First-principles data

- NaLiS in F-43m: DFT-LDA Li2S–Na2S mixing energy (Fm-3m endmembers as reference) 64.03 meV atom⁻¹